{"compound": "CHOH(a) → CH(a) + OH(a) on the copper (111) surface", "method": "rev-vdW-DF2", "C–O distance in the transition state, breaking bond [Å]": 1.97, "TS imaginary mode frequency with a frozen slab (absolute value) [cm^-1]": 358, "total net Bader charge of the adsorbed species in the TS geometry [e]": -0.76, "change in forward activation energy on including zero-point energy [eV]": -0.10}